Simulation summary

Q: What does r²SCAN give for Sc6P3TeS2 (No. 12)?
A: The mean imaginary part of the interband dielectric function from 800 to 2500 nm is 5.0.